Computed values

bare (111)-oriented copper surface, C atom (in C2H6N; bonded to 3 H and N; one of 2 alike) of the adsorbed product of the step SiMe3* → SiMe2* + Me* (earlier: SiMe3(NMe2) dissociates at its bond to NMe2), adsorbed at an areal density of 1.14/nm² by PBEsol ΔSCF on r2SCAN+rVV10 geometries (remark: not checked against measurements; the product may have lower forms) -> C 1s core-level shift vs. C bound to 3 H and N in gas-phase DMATMS after adding the work function of the adsorbate-free surface -1.20 eV
α-cristobalite SiO$_{2}$(101) slab terminated by 2.4 Me3SiO and 2.4 OH groups per nm² of surface, C atom (in C4H8O; bonded to 2 H and 2 C; one of 2 alike) of reacted butanal (turned into C5H11O (with CH3 from the slab, on Si)), adsorbed at an areal density of 0.61/nm² by r2SCAN ΔSCF on r2SCAN+rVV10 geometries (remark: not checked against measurements; one of several forms of this termination; other products may be lower) -> core-level C 1s binding-energy shift (relative to C bonded to 2 H and 2 C in gaseous butanal, 1.52 and 1.52 Å from its heavy neighbours) -1.21 eV, initial-state part of the C 1s shift (relative to C bonded to 2 H and 2 C in gaseous butanal, 1.52 and 1.52 Å from its heavy neighbours) -0.47 eV, final-state (screening) part of the C 1s shift (relative to C bonded to 2 H and 2 C in gaseous butanal, 1.52 and 1.52 Å from its heavy neighbours) -0.74 eV
amorphous InGaZnO4 with 6.9 OH per nm², C atom (bonded to 3 H and N; one of 2 alike) of intact adsorbed HNMe2, coverage 0.86 per nm² by r2SCAN ΔSCF on r2SCAN+rVV10 geometries (remark: not checked against measurements; one small patch, and a learned potential made the glass; the surface is metastable, as it has a lower form) -> core-level C 1s binding-energy shift (relative to C bonded to 3 H and N in gaseous HNMe2) -0.40 eV, initial-state part of the C 1s shift (relative to C bonded to 3 H and N in gaseous HNMe2) 0.98 eV, final-state (screening) part of the C 1s shift (relative to C bonded to 3 H and N in gaseous HNMe2) -1.38 eV
bare (0001)-oriented ruthenium surface, C atom (bonded to 3 C, and to Ru of the surface) of intact adsorbed benzaldehyde, adsorbed at an areal density of 0.99/nm² by PBEsol ΔSCF on r2SCAN+rVV10 geometries (remark: not checked against measurements) -> core-level C 1s binding-energy shift (relative to C bonded to 3 C in gaseous benzaldehyde, after adding the adsorbate-free surface's work function) -0.85 eV
pristine NiAl(110), C atom (bonded to 3 H and C; one of 4 alike) of intact adsorbed Si(OEt)4, adsorbed at an areal density of 1.08/nm² by RPBE ΔSCF on r2SCAN+rVV10 geometries (remark: not checked against measurements; partly dissociated, with a bond stretched by over 18%; the hole is probably overscreened in this small cell) -> core-level C 1s binding-energy shift (relative to C bonded to 3 H and C in gaseous Si(OEt)4, after adding the adsorbate-free surface's work function) -0.68 eV
bare Si(100) slab with p(2×2) dimer buckling, C atom (bonded to 3 H and N; one of 8 alike) of intact adsorbed Zr(NMe2)4, adsorbed at an areal density of 0.85/nm² by r2SCAN ΔSCF on r2SCAN+rVV10 geometries (remark: not checked against measurements) -> core-level shift (CLS) of C 1s relative to C with 3 H and one N as bonded neighbours in the isolated Zr(NMe2)4 molecule 0.15 eV, initial-state effect on the C 1s XPS shift from C bound to 3 H and N in the free Zr(NMe2)4 molecule 1.53 eV, final-state (screening) part of the C 1s shift (relative to C bonded to 3 H and N in gaseous Zr(NMe2)4) -1.38 eV
bare monoclinic HfO2(-111), C atom (bonded to 2 H, C and Al; C-C 1.54 Å, C-Al 2.00 Å) of intact adsorbed AlEt3, coverage 0.76 per nm² by r2SCAN ΔSCF on r2SCAN+rVV10 geometries (remark: not checked against measurements) -> ΔE$_{B}$(C 1s) with C bonded to 2 H, C and Al in gas-phase AlEt3 as zero -0.77 eV, initial-state part of the C 1s shift (relative to C bonded to 2 H, C and Al in gaseous AlEt3) 0.40 eV, final-state (screening) part of the C 1s shift (relative to C bonded to 2 H, C and Al in gaseous AlEt3) -1.17 eV
bare RuAl(110), C atom (bonded to 3 H, and to Al and 2 Ru of the surface) of intact adsorbed CH3, coverage 1.00 per nm² by r2SCAN ΔSCF on r2SCAN+rVV10 geometries (remark: not checked against measurements) -> carbon 1s core-electron binding energy shift (ΔCEBE) from C bonded to 4 H in gaseous CH$_{4}$, after addition of the work function of the surface without adsorbate -2.00 eV, initial-state contribution to ΔCEBE(C 1s) w.r.t. C bonded to 4 H in an isolated CH$_{4}$ molecule, with the work function φ of the adsorbate-free slab added 2.23 eV, core-hole relaxation component of the carbon 1s binding energy shift relative to C bonded to 4 H in an isolated CH$_{4}$ molecule, vacuum-aligned by adding the work function of the adsorbate-free slab -4.23 eV
bare (0001) surface of α-Al$_{2}$O$_{3}$, C atom (bonded to N and 3 C; C-N 1.46 Å, C-C 1.54 to 1.55 Å) of intact adsorbed W(NtBu)2(NMe2)2, adsorbed at an areal density of 0.73/nm² by HSE06 ΔSCF on r2SCAN+rVV10 geometries (remark: not checked against measurements) -> core-level C 1s binding-energy shift (relative to C bonded to N and 3 C in gaseous W(NtBu)2(NMe2)2) 1.33 eV
bare Mo(110), C atom (in C2H6In; bonded to 3 H and In, and to Mo of the surface) of the adsorbed product of the step InMe3 → InMe2* + Me*, coverage 0.89 per nm² by PBEsol ΔSCF on r2SCAN+rVV10 geometries (remark: not checked against measurements; the product may have lower forms) -> E$_{B}$(C 1s) + Φ(adsorbate-free surface) − E$_{B}$(C 1s, C bonded to 3 H and In in gas-phase InMe3) -1.38 eV
bare (111)-oriented rhodium surface, C atom (bonded to 2 C and 2 Co) of intact adsorbed dicobalt hexacarbonyl tert-butylacetylene, adsorbed at an areal density of 1.01/nm² by r2SCAN ΔSCF on r2SCAN+rVV10 geometries (remark: not checked against measurements; at best metastable, as a reacted form is lower) -> core-level C 1s binding-energy shift (relative to C bonded to 2 C and 2 Co in gaseous CCTBA, after adding the adsorbate-free surface's work function) -1.49 eV, initial-state part of the C 1s shift (relative to C bonded to 2 C and 2 Co in gaseous CCTBA, after adding the adsorbate-free surface's work function) 0.67 eV, final-state (screening) part of the C 1s shift (relative to C bonded to 2 C and 2 Co in gaseous CCTBA, after adding the adsorbate-free surface's work function) -2.16 eV
polar-face SiO$_{2}$/4H-SiC interface model 4, C atom (bonded to 3 Si at 1.76 to 1.77 Å; 3.2 Å from the defect's centre; 1.5 Å into the 4H-SiC from the interface at the Si face (0001) of 4H-SiC) at a regular C-C bond with added H (charge -1; 0.5 Å into the 4H-SiC from the interface at the Si face (0001) of 4H-SiC) in a stack by HSE06 ΔSCF (remark: atoms' shifts narrowly missed their lab check; one small model of the interface; the named bond stays whole, and another breaks) -> E$_{B}$(C 1s) − ⟨E$_{B}$⟩(C 1s inside defect-free 4H-SiC) -2.54 eV
bare cubic TaN(100), distorted, C atom (bonded to 2 O and C, and to N of the surface) of intact adsorbed acetic acid, coverage 0.65 per nm² by PBEsol ΔSCF on r2SCAN+rVV10 geometries (remark: not checked against measurements; the thin slab distorts; the surface is metastable, as it has a lower form; the slab is probably too thin, so it may be 0.4 eV off; at best metastable, as a reacted form is lower) -> C 1s CLS (reference: C bonded to 2 O and C in AcOH gas, adsorbate-free surface WF added) -2.88 eV
pristine TiN(100), C atom (bonded to H and 2 C; one of 4 alike) of intact adsorbed benzotriazole, adsorbed at an areal density of 0.86/nm² by PBEsol ΔSCF on r2SCAN+rVV10 geometries (remark: not checked against measurements) -> core-level C 1s binding-energy shift (relative to C bonded to H and 2 C in gaseous benzotriazole, 1.38 and 1.40 Å from its heavy neighbours, after adding the adsorbate-free surface's work function) -3.14 eV
bare W(110), C atom (in C5H15N2Si; bonded to 3 H and N; one of 4 alike) of reacted SiMe2(NMe2)2 (split into C5H15N2Si (on W) and CH3 (on W)), coverage 0.88 per nm² by PBEsol ΔSCF on r2SCAN+rVV10 geometries (remark: not checked against measurements; other products may be lower; the hole is probably overscreened in this small cell; a charge-transfer final state, so the main line may lie higher) -> C 1s CLS (reference: C bonded to 3 H and N in gaseous BDMADMS, adsorbate-free surface WF added) -0.01 eV
bare (111)-oriented platinum surface, C atom (in C10H9Ru; bonded to H, 2 C and Ru; one of 9 alike) of the adsorbed product of the step RuCp2 → C10H9Ru* + H* (RuCp2 dissociates at a C-H bond of a ring), adsorbed at an areal density of 0.94/nm² by r2SCAN ΔSCF on r2SCAN+rVV10 geometries (remark: not checked against measurements; the program warned about the relaxation's electronic state; the product may have lower forms; a charge-transfer final state, so the main line may lie higher) -> binding-energy shift ΔE$_{B}$ of the C 1s level from that of C bound to H, 2 C and Ru in gaseous Cp2Ru after addition of the adsorbate-free surface's work function φ 0.52 eV, final-state (screening) part of the C 1s shift (relative to C bonded to H, 2 C and Ru in gaseous RuCp2, after adding the adsorbate-free surface's work function) -1.92 eV
β-Si$_{3}$N$_{4}$(0001) surface with 6.0 NH$_{2}$ and 6.0 NH groups per nm², C atom (in C10H14IrO4; bonded to O and 2 C; one of 4 alike) of the adsorbed product of the step N-H* + Ir(acac)3 → N-Ir(acac)2* + Hacac, adsorbed at an areal density of 0.67/nm² by HSE06 ΔSCF on r2SCAN+rVV10 geometries (remark: not checked against measurements; the product may have lower forms; less sure, as electrons probably drifted into a level that the hole pulls down) -> core-level C 1s binding-energy shift (relative to C bonded to O and 2 C in gaseous Ir(acac)3) -0.79 eV
clean CoSi$_{2}$(111) surface with Si–Co–Si trilayer termination, C atom (in CF2; bonded to 2 F, and to Si and Co of the surface) of reacted CF3 (split into CF2 (on Co and Si) and F (on Si)), adsorbed at an areal density of 0.91/nm² by r2SCAN ΔSCF on r2SCAN+rVV10 geometries (remark: not checked against measurements; other products may be lower) -> carbon 1s core-electron binding energy shift (ΔCEBE) from C bonded to 4 H in gaseous CH$_{4}$, after addition of the work function of the surface without adsorbate 0.99 eV, initial-state contribution to ΔCEBE(C 1s) w.r.t. C bonded to 4 H in an isolated CH$_{4}$ molecule, with the work function φ of the adsorbate-free slab added 5.86 eV, core-hole relaxation component of the carbon 1s binding energy shift relative to C bonded to 4 H in an isolated CH$_{4}$ molecule, vacuum-aligned by adding the work function of the adsorbate-free slab -4.87 eV
pristine ($\bar{1}$11) facet of m-ZrO$_{2}$, C atom (bonded to 3 H and Si; one of 3 alike) of intact adsorbed SiMe3(NMe2), adsorbed at an areal density of 0.75/nm² by HSE06 ΔSCF on r2SCAN+rVV10 geometries (remark: not checked against measurements) -> C 1s core-level shift relative to C bonded to 3 H and one Si in gas-phase SiMe3(NMe2) 0.22 eV
bare (111)-oriented iridium surface, C atom (bonded to H, N and C, and to Ir of the surface; one of 2 alike) of intact adsorbed pyridine, adsorbed at an areal density of 0.98/nm² by r2SCAN ΔSCF on r2SCAN+rVV10 geometries (remark: not checked against measurements) -> core-level C 1s binding-energy shift (relative to C bonded to H, N and C in gaseous pyridine, after adding the adsorbate-free surface's work function) -0.93 eV, initial-state part of the C 1s shift (relative to C bonded to H, N and C in gaseous pyridine, after adding the adsorbate-free surface's work function) 2.04 eV, final-state (screening) part of the C 1s shift (relative to C bonded to H, N and C in gaseous pyridine, after adding the adsorbate-free surface's work function) -2.97 eV
pristine AlN(10$\bar{1}$0), C atom (bonded to 2 H, C and S) of intact adsorbed EtSH, adsorbed at an areal density of 1.08/nm² by r2SCAN ΔSCF on r2SCAN+rVV10 geometries (remark: not checked against measurements; at best metastable, as a reacted form is lower) -> core-level C 1s binding-energy shift (relative to C bonded to 2 H, C and S in gaseous EtSH) -0.54 eV, initial-state part of the C 1s shift (relative to C bonded to 2 H, C and S in gaseous EtSH) 0.98 eV, final-state (screening) part of the C 1s shift (relative to C bonded to 2 H, C and S in gaseous EtSH) -1.52 eV